We ran r²SCAN on a neutral Zn vacancy in MgZnS2 in Pna21 and found that its ΔM_tot per vacancy is 2 Bohr magnetons. When Sr5CuIn2(100) surface in Ima2 is calculated with r²SCAN, the r2SCAN molecular adsorption energy of NH3 is -0.73 eV. When Y2ThSiON4 in Fmm2 is calculated with r²SCAN, the theoretical band gap is 1.95 eV. We ran r2SCAN+rVV10 on Hg5Cd12GeSe6S12 in P1 and found that its bulk modulus is 52 GPa. When BaSrCa4Ru8Si8 in P4mm is calculated with r²SCAN, the magnetic moment is 0.00 Bohr magnetons per atom. When Sr6CaZr(BO3)6 in R-3 is calculated with r2SCAN+rVV10, the formation energy per atom is -3.18 eV per atom. When Sr2CdS3 in P-3m1 is calculated with r²SCAN, the volume is 24.9 Å³/atom. When Ni6RuZn(101) surface in I4_1/amd is calculated with r²SCAN, the surface formation energy is 2.22 J m-2.